DFT results

With AM05, we obtain for Al1 Cu1 Se4 Si1 [I-4] a computed lowest direct band-gap energy E_dir of 1.823 eV.

With r²SCAN, we obtain for Al2BAs3 [I-4m2] (+1.5% biaxial strain in the (001) plane) a min. optical phonon freq. at Γ (imag. as negative) of 95.98 cm-1, a κl,avg (300 K) of 39.52 W/m·K, a phonon thermal conductivity κph in the plane normal to c at 300 K of 44.53 W/m·K and a Tr(κL)/3 at 300 K with zero isotopic mass variance of 39.72 W/m·K.

With HSE06, we obtain for Ir2Si [Fm-3m] a min. optical phonon freq. at Γ (imag. as negative) of 152.3 cm-1.

With GGA-PBEsol, we obtain for Zr6RuIn2 [P-62m] a D(E) averaged from about 0.2 eV below to about 0.2 eV above EF of 1.146 states/eV per atom, a Hill-averaged shear modulus GH of 41.97 GPa, a VRH Young's modulus of 111.7 GPa, a single-crystal elastic constant C11 of 167.3 GPa, a single-crystal elastic constant C12 of 90.18 GPa and a single-crystal elastic constant C13 of 79.76 GPa.

Calculations on Au1 Cr2 Ir5 [I4/mmm] with GGA-PBEsol yield a bulk modulus B of 309 GPa.

With HSE06, we obtain for As2 Ba1 Mg1 Sr1 [Cmc21] a computed band-gap energy of 1.57 eV.

With LDA, we obtain for ScGa2AlN4 [I-4] a computed band-gap energy of 2.95 eV.

Calculations on WNb2Al [P4/mmm] with GGA-PBEsol yield a bulk modulus B of 191 GPa.

With MACE-MPA-0 (machine-learned potential), we obtain for Pt1 Rh1 Y1 [Imma] a min. optical phonon freq. at Γ (imag. as negative) of 53.95 cm-1.

With HISS, we obtain for Ta3Ru [Immm] (remark: doubtful: it includes the strain energy of another functional's geometry) a total energy with respect to the P4/mmm structure of 39.03 meV atom⁻¹.

Calculations on Al4 Sb2 Sn1 Te1 [I-42m] with PET-OMAD-S (machine-learned potential) yield a bulk modulus B of 46 GPa.

Calculations on Cu3 S3 Se1 V1 [R3m] (under uniaxial strain of +0.75% in the [11-20] direction) with r²SCAN yield a V/N of 20.0 A^3/atom.